First-principles data

## Ca1 Mg3 Sr2 in #123
PBEsol results
near-Fermi-level density of states (DOS, window half-width ≈ 0.2 eV): 0.869 states/eV per atom
direction-averaged ωp: 4.398 eV
ωp (basal plane): 4.456 eV
ħω_p,c: 4.282 eV
ρ0λ averaged over transport directions: 14.56 10⁻¹⁶ Ω m²
in-plane ρ0 × λ (⊥ c): 14.35 10⁻¹⁶ Ω m²

## Al2 As1 In1 P2 in #119, (110) biaxial strain, ε = -1.5%
MACE-MPA-0 (machine-learned potential) results
cell volume per atom: 23.1 Å³/atom

## Ge1 K2 Mg1 O4 in #82
r2SCAN results
cell volume per atom: 15.4 Å³/atom

## B1 C1 Hf2 in #141
HSE12s+SOC results
calculated band-gap energy: 0.00 eV

## Ca1 Ni1 P2 Pd1 in #119, +1.2% uniaxial strain parallel to [001]
PET-OMat-S (machine-learned potential) results
lowest zone-center optical phonon frequency (negative if imaginary): 87.51 cm⁻¹

## ScSnSbTe4 in R3m, +2% uniaxial strain along [0001], other dimensions held
rVV10 results
lowest zone-center optical phonon frequency (negative if imaginary): 28.80 cm⁻¹

## Ca1 La1 Pb6 in #225
rSCAN results
remark: doubtful: it includes the strain energy of another functional's geometry
E_mix (ref. LaPb3 and CaPb3, both Pm-3m): 3.357 meV atom⁻¹

## Ge1 Si1 in #164
PBEsol results
incompressibility: 81 GPa

## Bi1 Mo1 Sb1 in #139, (001) biaxial strain, ε = +1.5%
HSE06+D3(BJ) results
calculated band-gap energy: 0.00 eV

## Br4 Cs2 In1 K1 in #10, under 4.5 GPa
HISS results
calculated minimum vertical band gap: 3.818 eV

## C4 Ge1 Hf1 Zr2 in #156
r2SCAN results
electron band mass: 0.55 m_0

## chalcopyrite AgAlS2
r2SCAN results
remark: without LO-TO splitting
highest phonon wavenumber at q = 0 (without LO–TO splitting): 443 cm⁻¹